## MgZn7O8 (P3m1, #156)
r2SCAN meta-GGA results
r2SCAN Boltzmann-transport lattice thermal conductivity κl along the best-conducting direction at 300 K: 32.36 W m-1 K-1

## Ba4PtO6 (R-3c)
r2SCAN0 results
electronic contribution to the dielectric constant: 4.07
minimum optical phonon frequency at q = 0: 55 1/cm
top of the phonon spectrum at Γ with the LO–TO correction applied: 555 1/cm

## NaVO2(SeO4)·H2O (P21/c, #14)
HSE06 hybrid DFT results
net magnetic moment μ: 0.00 μB per atom

## YZr3N4 (R-3m, #166)
r2SCAN meta-GGA results
bulk modulus: 238 GPa

## GaSbS3 (Cmc21, #36)
MPB, on r2SCAN with the gap of HSE06 results
remark: the shortest wavelength that was tried
minimum wavelength for anomalous GVD in a waveguide: 969 nm

## Ag6GeO4(SO4) (I41/amd, #141)
r2SCAN meta-GGA results
net magnetic moment μ: 0.00 μB per atom

## Zn4SeS3 (R3m, #160)
r2SCAN's bands fitted to HSE06's (with spin-orbit coupling) results
band gap used in the calculation (HSE06 with spin-orbit coupling): 2.65 eV

## Sr5W2N7 (P-1)
r2SCAN meta-GGA results
net magnetic moment μ: 0.00 μB per atom

## alpha-LiFeO2-type lithium indium oxide, gap: G0W0, wavelength: 193, period: 100, width: 30, height: 150
r2SCAN with the gap of G₀W₀@r2SCAN, with independent particles results
refractive index n of the film at 193 nm: 2.17
extinction coefficient k of the film at 193 nm: 0.40

## YIn7 (Fm-3m, #225)
anisotropic Eliashberg theory in PBEsol results
superconducting transition temperature from anisotropic Eliashberg theory: 1.7 K

## Mg5Te4S (I-4m2, #119)
r2SCAN+rVV10 results
heat of formation: -1.12 eV per atom

## Li4Ba3As4(100) (Immm, #71)
r2SCAN+rVV10 results
surface energy γ: 0.81 J m-2

## Au2TeS2 (C2/m)
r2SCAN+rVV10, from the optical spectrum results
Drude plasma energy ħω_p: 4.80 eV

## Hg2CdTe3 (Imm2, #44)
an independent-particle absorption spectrum (r2SCAN, shifted to HSE06's gap) results
calculated energy of the absorption threshold above the fundamental gap: 0.04 eV
birefringence Δn at 589 nm: 0.110
n at 589 nm: 3.54

## β-diniobium nitride
r2SCAN+rVV10 results
shear modulus μ: 138 GPa
elastic modulus: 355 GPa

## MgZn3O4 (Pmn21, #31)
r2SCAN meta-GGA results
crystallographic density Dx: 5.00 g cm⁻³
energy relative to the most stable decomposition products: 24 meV/atom
cohesive energy of the solid: 4.13 eV per atom

## Ti2In2N (P63/mmc, #194)
Meep, on r2SCAN results
wire grid polarizer contrast ratio at 193 nm: 11.8 dB
transmittance of the wire-grid polariser at a wavelength of 193 nm: 28 %

## In2AlAsSe3 (P1, #1)
HSE06 hybrid DFT results
calculated direct band gap: 1.65 eV

## VW3 (Immm, #71), spin-orbit: if heavy
the bands' velocities (r2SCAN, with PBEsol's spin-orbit correction) results
plasma frequency (r2SCAN, with any SOC correction): 6.16 eV

## α-lithium orthoborate
DD-RSH-CAM results
calculated energy gap: 10.07 eV

## scheelite zirconium germanate
DD-r2SCANH with spin-orbit coupling results
calculated energy gap: 6.64 eV

## Pr2NCl (P63/mmc, #194)
vdW-DF3-opt2 results
crystallographic density Dx: 6.65 g cm⁻³
energy relative to the most stable decomposition products: -56 meV/atom
Fermi-level density of states: 0.23 per eV per atom

## MnZrO3 (R-3, #148), temperature: 300
Boltzmann equation in r2SCAN+U results
r2SCAN+U BTE mode-averaged phonon linewidth normalized by frequency at 300 K: 2.71 %
coherence fraction κC/κL at 300 K (r2SCAN+U, BTE): 6.14 %

## YCu2ScTe4 (P2/m)
r2SCAN+rVV10 results
average volume per atom: 26.8 Å³ per atom

## CaTi2SnO6 (Amm2, #38)
HSE06 hybrid DFT results
calculated direct band gap: 2.99 eV
crystallographic density Dx: 4.51 g cm⁻³
energy relative to the most stable decomposition products: 44 meV/atom

## Zn4Ta2O9 (P-3c1)
Meep, on r2SCAN with the gap of HSE06 results
metalens zone efficiency at 633 nm: 30 %

## CdZn4Te5 (I-4m2, #119)
r2SCAN+rVV10 results
heat of formation: -0.52 eV per atom

## CaGaN (P4/nmm, #129)
r2SCAN meta-GGA results
crystallographic density Dx: 4.32 g cm⁻³
energy relative to the most stable decomposition products: -12 meV/atom
cohesive energy of the solid: 4.10 eV per atom
Fermi-level density of states: 0.14 per eV per atom
expt.: CaGaN (phase not stated): density = 4.268 g/cm³ (tetragonal, X-ray density)

## HgCdTeSe (I212121)
evGW0 from r2SCAN results
minimum direct band gap (evGW0): 0.61 eV

## Ba3GeO5 (I4/mcm)
r2SCAN with the gap of HSE06, with independent particles results
largest principal refractive index in the long-wavelength limit: 1.88
oscillator energy in the single-oscillator model of refractive index dispersion: 10.2 eV

## GeAs2Te4 (R-3m, #166)
r2SCAN meta-GGA results
average volume per atom: 28.9 Å³ per atom

## Sc4Co7Ge6 (Im-3m)
r2SCAN meta-GGA results
maximum local magnetic moment: 0.89 μ_B
magnetization: 0.00 T
unsigned degree of spin polarisation at EF: 0.00 %